Compound  Symmetry  System  Method  Remark  Result
Y3PdZn3Si2  P31m  -  mBEEF  -  DOS within ~0.4 eV of E_F 0.386 states/eV per atom
Ti5Te8  C2/m, No. 12  -  DFT (r2SCAN)  -  DOS within ~0.4 eV of E_F 0.762 states/eV per atom
Al2Ga2Mg  I4/mmm, No. 139  Al_Mg[0], 45-atom host supercell  hybrid DFT (HSE06)  doubtful  DOS within ~0.4 eV of E_F 0.244 states/eV per atom
BiAu4Sr4Sb  P4/m, No. 83  -  DFT (r2SCAN)  -  DOS within ~0.4 eV of E_F 0.478 states/eV per atom; ΔH_mix relative to Sr2Au2Bi (P4/mbm) and Sr2Au2Sb (P4/mbm) 1.994 meV atom⁻¹